Calculated properties

C7H10O5 (P2_1) was studied in LDA (remark: doubtful), where its hole conductivity effective mass (directional harmonic mean) equals 6.589 m_0.

NiLaLiSi (F-43m) was studied in TASK, where its calculated band gap Eg equals 0.7 eV.

V4Ti3Nb2 (P-3m1) was studied in LDA, where its DOS near EF (about ±0.2 eV) equals 1.258 states/eV per atom.

Within r2SCAN+D3(BJ), Sc2AgLiSe4 (I-4) is found to have a hole conductivity effective mass (directional harmonic mean) of 1.793 m_0.

SnCd2La5 (I4/mcm) (-3.6% equibiaxial strain in (001)) was studied in HSE12s, where its calculated band gap Eg equals 0.0 eV.

CoRu2Pd (P4/mmm) was studied in r2SCAN, where its DOS near EF (about ±0.2 eV) equals 1.125 states/eV per atom, its Fermi velocity averaged over the Fermi surface equals 3.741 10⁵ m/s, its spin polarisation near the Fermi level equals -2.82 % and its largest local magnetic moment (spin contribution) equals 1.595 μ_B.

Within PBEsol+SOC, AlB2-type TaB2 (P6/mmm) (+1.5% biaxial strain in the (10-10) plane) is found to have a DOS near EF (about ±0.2 eV) of 0.350 states/eV per atom and a Fermi velocity averaged over the Fermi surface of 8.234 10⁵ m/s.

C8H10N2 (P2_1/c) was studied in r2SCAN+D3(BJ), where its hole conductivity effective mass (directional harmonic mean) equals 1.645 m_0.

Within PBEsol, ordered Sn0.125Ge0.5625Si0.3125 (R3m) is found to have a DOS near EF (about ±0.4 eV) of 0.097 states/eV per atom.

Within AM05, FeRuBa2O6 (Fm-3m) (+1.5% [111] uniaxial strain) is found to have a net spin moment of 0.7 Bohr magnetons per atom.

Within r2SCAN, W5NbTa2 (Cmmm) is found to have a DOS near EF (about ±0.4 eV) of 0.528 states/eV per atom and an E − E(I4/mmm ordering) of 6.767 meV per atom.

Within AM05, Sr3BaLiB3N6 (R-3m) is found to have a volume per atom of 15 Å³/atom.

Within HSE06, tristrontium dinitride (Sr3N2) (P-3m1) is found to have a volume per atom of 24 Å³/atom.

Hg3STe2 (Imm2) was studied in WC, where its formation enthalpy equals -0.2 eV atom⁻¹.

Ta2LuYN4O2 (Fmm2) was studied in PBEsol, where its effective mass of electrons equals 0.43 m_0.

Within r2SCAN, Zr6Ge2N (P-31m) is found to have a bulk modulus K of 104 GPa.

Within G0W0+BSE, phosphorus(III) fluoride (PF3) (Ama2) is found to have a lowest direct exciton binding energy of 2.868 eV, an excitation energy of the lowest-lying bright excitonic state of 7.581 eV, a strong-absorption edge at α = 10 × 10⁴ cm⁻¹ of 7.364 eV, a R at 589 nm of 2.753 %, a n at 589 nm of 1.398 and a n at 193 nm of 1.626.

zirconium orthogermanate (ZrGeO4) (R-3m) (same cell size and shape as ZrTiO4) was studied in LDA, where its calculated smallest direct gap equals 1.668 eV.

Within PBEsol, Rh2La2MgLiSi4 (C222) is found to have a volume per atom of 18 Å³/atom.

Y4N2STe2 (C2/m) was studied in HSE06, where its minimum distance from Y to its nearest neighbors equals 2.130 Å and its largest Y–ligand distance in the first coordination shell equals 2.334 Å.

Sc2AsTe (R-3m) (+3% strain along [11-20], no Poisson relaxation) was studied in r2SCAN+SOC, where its DOS near EF (about ±0.2 eV) equals 0.499 states/eV per atom and its Fermi velocity averaged over the Fermi surface equals 4.377 10⁵ m/s.

Within PBEsol, InMn4BaO7 (F-43m) is found to have a volume per atom of 13 Å³/atom.

CoPt4Ni3Si4 (Pm) was studied in BEEF-vdW, where its DOS near EF (about ±0.4 eV) equals 0.308 states/eV per atom.

Within vdW-DF-cx, Ru2Sc (Fd-3m) is found to have a formation enthalpy of -0.3 eV atom⁻¹.